Task: estimate the CCSD(T)//ωB97X-D3(BJ) result for the gas-phase dissociation Mg(NMe2)2 → Mg(NMe2) + NMe2 (remark: not checked against measurements).
Answer: bond dissociation energy at 0 K 2.96 eV

Task: estimate the CCSD(T)//ωB97X-D3(BJ) result for cleavage of the InCl2–NC4H8 bond in gas-phase InCl2(NC4H8) (ligand: pyrrolidino) (remark: not checked against measurements).
Answer: bond dissociation energy at 0 K 2.46 eV

Q: What does B2GP-PLYP-D3(BJ)//ωB97X-D3(BJ) give for the gas-phase dissociation SbCl2(OSiMe3) → SbCl2 + OSiMe3 (remark: not checked against measurements)?
A: The bond dissociation energy at 0 K is 3.98 eV.

Task: estimate the ωB97M-V//ωB97X-D3(BJ) result for gas-phase homolytic dissociation of NbCl5(py) into NbCl4(py) and an Cl atom (py: pyridine) (remark: not checked against measurements).
Answer: bond dissociation energy at 0 K 2.79 eV

Task: estimate the r2SCAN-D4//ωB97X-D3(BJ) result for the gas-phase dissociation Y(NEtMe)2(OH) → Y(NEtMe)2 + OH (remark: not checked against measurements).
Answer: bond dissociation energy at 0 K 5.25 eV

Q: What does B2GP-PLYP-D3(BJ)//ωB97X-D3(BJ) give for the gas-phase dissociation GaCl2(hmds) → GaCl(hmds) + Cl (hmds: bis(trimethylsilyl)amido) (remark: not checked against measurements)?
A: The bond dissociation energy at 0 K is 4.31 eV.

Task: estimate the B2GP-PLYP-D3(BJ)//ωB97X-D3(BJ) result for the gas-phase dissociation Hf(iPr)(NMe2)3 → Hf(NMe2)3 + iPr (remark: not checked against measurements).
Answer: bond dissociation energy at 0 K 3.08 eV

Task: estimate the B2GP-PLYP-D3(BJ)//ωB97X-D3(BJ) result for loss of the Me-amd ligand from gas-phase Pd(OH)(Me-amd) to give Pd(OH) (Me-amd: N,N'-dimethylacetamidinato) (remark: not checked against measurements).
Answer: bond dissociation energy at 0 K 3.03 eV